Simulation summary

| Compound | System | Functional | Remark | Result |
|---|---|---|---|---|
| hydrogenated amorphous silicon carbide (SiC:H) with 42% H (modelled as Si40C44H60) | reaction Si-C + HF → Si-F + H-C of one molecule with one Si-C bond, at one 1.89 Å bond picked as typical, with the attacked Si bonded to 4 C, and the leaving C to 2 H and 2 Si at angles of 105°, 107° and 115° to the bond | rev-vdW-DF2 on r2SCAN+rVV10 geometries | barely checked against measurements; the glass is a bond-switching model; probably about 0.2 eV too low, to judge by coupled cluster on molecules; the highest of 2 saddles; a higher saddle may lie on the way | saddle-point energy (isolated molecule + pristine glass taken as zero) 1.76 eV; reaction barrier measured from the molecule's most stable state beside the bond 2.00 eV |
| Cu (111), bare | reaction [C5H4N]* + Ru(dmbd)(CO)3 → [C5H4N]Ru(dmbd)(CO)2* + CO (Ru(dmbd)(CO)3 = tricarbonyl(2,3-dimethylbutadiene)ruthenium) at a full inhibitor layer of pyridine (bound by pyridine → C5H4N* + ½ H2; 4.7 per nm²), 1.48 nm² periodic slab model | r2SCAN+rVV10 | not checked against measurements; from a constrained structure, not a true saddle | transition-state energy referenced to the reactants at infinite separation 2.59 eV; transition-state energy relative to the adsorbed state 3.11 eV |
| SiO2 glass | reaction Si-O + HF → Si-F + H-O of one molecule with one Si-O bond, one bond chosen as representative, 1.63 Å long, coordination 4 O at the attacked Si and 2 Si at the leaving O, angle at that O 126° | r2SCAN+rVV10 | barely checked against measurements; a learned potential made the glass; probably about 0.2 eV too low, to judge by coupled cluster on molecules; the highest of 2 saddles | saddle-point energy (isolated molecule + pristine glass taken as zero) 0.94 eV; reaction barrier measured from the molecule's most stable state beside the bond 1.42 eV |
| HfSiO4 glass | reaction Hf-O + H2 → Hf-H + H-O of one molecule with one Hf-O bond, for cleavage of one 2.1 Å bond selected for a low transition-state energy, where the attacked Hf has 5 O neighbors and the departing O has 3 Hf neighbors, with angles of 97° and 108° to the bond at that O | PBE0-D3(BJ) on r2SCAN+rVV10 geometries | barely checked against measurements; a learned potential made the glass; probably about 0.2 eV too low, to judge by coupled cluster on molecules; the search is unsure in glasses with a metal; the attacked bond doesn't fully break | saddle-point energy (isolated molecule + pristine glass taken as zero) 0.91 eV; reaction barrier measured from the molecule's most stable state beside the bond 0.98 eV |